DFT results

Compound	Symmetry	System	Functional	Workfunction [eV]
hexagonal VAs (vanadium monoarsenide)	P63/mmc, No. 194	(021) facet	r²SCAN+rVV10	4.9
(21-30) hexagonal Ti5MnSb3 surface	P63/mcm, No. 193	-	r2SCAN meta-GGA	4.2
(100) tetragonal NbMoMnB2 surface	P4/mbm, No. 127	-	r2SCAN meta-GGA	4.1
(10-10) hexagonal Sc2Fe3Si surface	P63/mmc, No. 194	-	DFT (PBEsol)	3.5